Compound & Theory & Remark & ΔE_ads (negative for stable adsorption) [eV] & Formation energy w.r.t. CH4(g) + NH3(g) + H2(g) [eV] \\
\hline
CH3CN adsorbate on Co(0001) & rev-vdW-DF2 & this method missed its lab check & -1.78 & 1.62 \\